Calculated properties

According to HISS, the (010) surface of MnFe2Ni3 (Amm2) (3.4 Å film) has a density of states within about 0.2 eV of the Fermi level of 0.143 states/eV per atom, a spin polarisation near the Fermi level of 98.43 % and a largest spin moment on one atom of 4.404 μB.
According to PBEsol, a zinc atom occupying an aluminum lattice site (ZnAl) in Ca2LaAlN (P2/m, no. 10) (sublattice concentration 1/6) has a substitution energy of 0.3 eV.
According to HISS, FeCo2 (C2/m, no. 12) has a magnetic moment of 2.3 μB per atom.
At the r²SCAN level, the (101) surface of Cs2Ga3 (I4/mmm) (5.8 Å film) shows a mean distance to the nearest neighbour of 3.016 Å, a distance between the film's outermost nuclei of 4.225 Å and a shortest distance between two atoms of 2.493 Å.
At the r2SCAN+rVV10 level, the (110) surface of Nb2IrPd (P4/mmm) (7.9 Å film) shows a surface energy of 2.8 J/m².
At the vdW-DF-cx level, Ga4Al3N7 (R3m, no. 160) (remark: doubtful: it includes the strain energy of another functional's geometry) shows a formation energy of -1.1 eV per atom.
At the HSE06 level, a magnesium atom occupying a gallium lattice site (MgGa) (site 1 of 2) in GaB2P3 (P3m1, no. 156) (sublattice concentration 1/8) shows a calculated gap between filled and empty levels of 0.000 eV.
At the r²SCAN level, a copper atom occupying a nickel lattice site (CuNi) in Y3Pt2Ni (P4/mmm, no. 123) (25% Cu doping) (remark: doubtful: the k-mesh, or the interpolation on it, may be too coarse) shows a lattice constant c of 10.34 Å, a mean distance from the doped site to its 8 nearest neighbours of 2.978 Å and a change in volume per atom of 0.596 %.
According to sX-LDA, a silicon atom occupying a phosphorus lattice site (SiP) in ordered Ga0.5Al0.5P0.5As0.5 (P3m1, no. 156) (sublattice concentration 1/9) (remark: doubtful) has a net spin moment of the cell of 1 μB.
According to PBEsol, N substituting for C in Zr3C2S (P63/mmc) (1 in 16) has a density of states within about 0.4 eV of the Fermi level of 0.247 states/eV per atom.
According to HSE03, a (101)-oriented Ti3Sb surface (I4/mcm, no. 140) (slab thickness = 9.3 Å) has a work function of 3.6 eV.
At the SevenNet-0+D3(BJ) (machine-learned potential) level, BaTaRhO6 (P312, no. 149) shows a shear modulus (Hill average) of 24.43 GPa, a Young's modulus (Hill average) of 66.60 GPa, an elastic constant C11 of 140.7 GPa, an elastic constant C12 of 87.17 GPa, an elastic constant C13 of 59.42 GPa and an elastic constant C33 of 82.56 GPa.
At the PBEsol level, NiGa2Al (P21/m, no. 11) shows a lattice constant a of 3.530 Å, a lattice constant b of 7.547 Å and a lattice constant c of 4.651 Å.
At the HSE06 level, Ru3Co2Ni (P3m1, no. 156) (remark: doubtful: it includes the strain energy of another functional's geometry) shows a formation energy of 0.0 eV per atom.
At the r2SCAN+SOC level, an indium atom occupying a gold lattice site (InAu) in YNiAu (P21/c, no. 14) (sublattice concentration 1/8) shows a density of states within about 0.4 eV of the Fermi level of 0.652 states/eV per atom.
According to PBEsol, Ga2BAs2Sb (Imm2, no. 44) (remark: without LO-TO splitting) has a highest zone-center phonon of 597 cm⁻¹.
At the r²SCAN level, a (101)-oriented Mg2TiAu3 surface (P4/mmm, no. 123) (slab thickness = 12.1 Å) shows a work function of 4.0 eV.
At the HSE06 level, a (11-20)-oriented SrNiAl2 surface (R3m, no. 160) (slab thickness = 8.4 Å) shows a work function of 3.5 eV.
According to rev-vdW-DF2, a rhenium atom occupying a silicon lattice site (ReSi) in 1T-SiTe2 (25% Re doping) has a density of states within about 0.4 eV of the Fermi level of 0.608 states/eV per atom.
At the optB88-vdW level, a (110)-oriented BaAg2Sb2 surface (P4/nmm, no. 129) (slab thickness = 9.5 Å) shows a work function of 4.1 eV.
According to PBEsol, InGa5N3As3 (P3m1) has a calculated gap between filled and empty levels of 0.000 eV.
According to BEEF-vdW, Zn substituting for Cu in Cu3SbS4 (P-43m) (1 in 12) has a density of states within about 0.4 eV of the Fermi level of 0.321 states/eV per atom.
At the r2SCAN+rVV10 level, SiTe (P-3m1) shows a density of states within about 0.4 eV of the Fermi level of 0.211 states/eV per atom.
According to PBEsol, a rhenium atom occupying a tungsten lattice site (ReW) (site 2 of 3) in W7Mo5 (Cmmm, no. 65) (sublattice concentration 1/14) has a substitution energy of 0.2 eV.